Computed values

orthorhombic ordered Sn0.5Ge0.5O2 [Cmmm] / DFT (PBEsol) / K0: 217 GPa